According to TASK, O vacancy with added S near the amorphous HfO2/amorphous In2O3 interface (depth in a-HfO2 = 5.4 Å, relative to interface 1) (remark: one site in one model; the defect moves or rebonds away from this site; includes a wider rearrangement of the stack; an unsure charge correction; its depth differs with its charge; the same calculation in HSE06 missed its lab check) has a (+6/0) charge transition level above the VBM of amorphous In2O3 of 1.33 eV.